Simulation summary

crystal & space group & case & theory & out-of-plane strain normal to (0001) [%] \\
\hline
Ba$_{3}$As$_{2}$S$_{8}$ & P$\bar{3}$m1, #164 & under biaxial strain of +0.75% in the (0001) plane & r²SCAN & -0.241 \\